Crystal, Symmetry, Case, Method, Remark, Result
monoclinic HfO2, "P2_1/c, No. 14", "vacancy–Sn complex (V_O–Sn_Hf), charge +1, spin 1/2, on the O site with 3 Hf at a mean 2.08 Å, about C1 symmetry, nucleus: O with 2 Hf at 2.01 to 2.07 Å and 1 Sn at 2.17 Å, 2.17 Å from the atom with the most spin", DD-PBE0 on HSE06 geometries, this charge is never the stable one, isotropic ¹⁷O hyperfine coupling a -57.1 MHz; axial ¹⁷O hyperfine coupling b (A∥ = a + 2b) -18.1 MHz; quadrupole coupling eQVzz/h of ¹⁷O -2.58 MHz; net spin on the atom (in its Voronoi cell) 0.117 electrons
α-quartz SiO2, "P3_221, No. 154", "F–Al complex (F_O–Al_Si), charge -1, spin 1/2, about C1 symmetry, nucleus: O with 2 Si at 1.60 to 1.65 Å, 1.65 Å from the atom with the most spin", r²SCAN on HSE06 geometries, this charge is never the stable one; in a test radical the isotropic part was over 25% off the all-electron value, isotropic ¹⁷O hyperfine coupling a -60.9 MHz; axial ¹⁷O hyperfine coupling b (A∥ = a + 2b) -3.44 MHz
sapphire (Al2O3), -, "P atom occupying an O lattice site, charge 0, spin 1/2, about C2 symmetry, nucleus: O with 4 Al at 1.81 to 2.12 Å, 2.79 Å from the atom with the most spin, mean of 2 alike", DD-PBE0 on HSE06 geometries, -, isotropic ¹⁷O hyperfine coupling a -6.40 MHz; axial ¹⁷O hyperfine coupling b (A∥ = a + 2b) -1.88 MHz; quadrupole coupling eQVzz/h of ¹⁷O 2.26 MHz; net spin on the atom (in its Voronoi cell) 0.009 electrons